DFT results

single Re atom on freestanding GaS monolayer with one S vacancy in the top S layer, transition state for permeation through the layer by r2SCAN+rVV10 (remark: the top is a crossing of two electronic states; the highest hop lies on one face, not in the crossing) → ΔE_def(sheet) 0.94 eV
monoclinic ZrO2 (P21/c), N on O's site next to Y on Zr's site, charge +3, spin 1/2, on the O site with 3 Zr at a mean 2.09 Å, about C1 symmetry, nucleus: O with 1 N at 1.36 Å and 3 Zr at 2.26 to 2.41 Å, 1.36 Å from the atom with the most spin by r2SCAN on HSE06 geometries → ¹⁷O quadrupole coupling constant -12.2 MHz, Voronoi spin population of the atom 0.118 electrons
monoclinic HfO2 (P21/c), F on O's site next to In on Hf's site, charge +1, spin 1/2, on the O site with 3 Hf at a mean 2.08 Å, about C1 symmetry, nucleus: In with 6 O at 2.09 to 2.31 Å and 1 F at 2.38 Å, part of the defect, 2.2 Å from the atom with the most spin by r2SCAN on HSE06 geometries (remark: the isotropic part lacks core polarization) → A_iso(¹¹⁵In) -89.1 MHz, ¹¹⁵In dipolar hyperfine coupling T (A∥ = A_iso + 2T) -1.52 MHz
amorphous-phase Ga2O3, O atom (bonded to 3 Ga; to 4 Ga without the defect; 2.35 Å from the defect) at an O vacancy (charge 0; the missing O was bonded to 4 Ga; nearest metals Ga at 2.0 Å, Ga at 2.1 Å, Ga at 2.3 Å, Ga at 2.3 Å and Ga at 3.1 Å) by LAK on r2SCAN geometries (remark: such values missed their lab check; a learned potential made the glass) → ¹⁷O NMR quadrupolar coupling parameter C_Q 4.29 MHz
one cesium atom on an unsupported 1H-phase MoTe2 monolayer with one tellurium vacancy on the upper side by r2SCAN+rVV10 (remark: not checked against measurements) → crossing barrier from the upper face to the lower face, with the landed adatom as initial state 5.07 eV, through-sheet diffusion barrier from below, starting at the landing site 4.53 eV
subsurface interstitial O under the Ru(10-10) surface, the most weakly bound atom of an adsorbed layer of 10.1 O atoms/nm² (7 per cell), with the others left on the surface, most stable site up to 2.15 Å deep by rev-vdW-DF2 → O local vibrational mode (LVM) frequency, lowest of three, host frozen 550 cm-1, wavenumber ν̃ of the second highest of three localised oxygen vibrations in a static lattice 580 cm-1, vibrational wavenumber of O in the frozen host (highest of its three modes) 657 cm-1
adsorbate-free Mo(110), Mg atom (bonded to 4 C, and to 3 Mo of the surface) of intact adsorbed MgCp2, surface coverage 0.89 nm⁻² by r2SCAN ΔSCF on r2SCAN+rVV10 geometries (remark: not checked against measurements; partly dissociated, with a bond stretched by over 18%) → core-level Mg 2p3/2 binding-energy shift (relative to Mg bonded to 10 C in gaseous MgCp2, after adding the adsorbate-free surface's work function) -2.24 eV, initial-state part of the Mg 2p3/2 shift (relative to Mg bonded to 10 C in gaseous MgCp2, after adding the adsorbate-free surface's work function) 0.85 eV, final-state (screening) part of the Mg 2p3/2 shift (relative to Mg bonded to 10 C in gaseous MgCp2, after adding the adsorbate-free surface's work function) -3.09 eV
clean AlN(11-20) surface, reaction PH3(g) → PH2* + H* (dissociative adsorption; PH2 goes to the Al atom and H to the N atom) at two bonded surface atoms (bare Al and bare N), lateral cell size 1.07 nm² by r2SCAN+rVV10 (remark: charges from the smooth valence density) → Bader atomic charge on the reacting N centre at the saddle point -2.20 e, Bader atomic charge on the reacting Al centre at the saddle point 2.37 e, Bader atomic charge on the reacting P centre at the saddle point 0.51 e, Bader atomic charge on the reacting H centre at the saddle point 0.20 e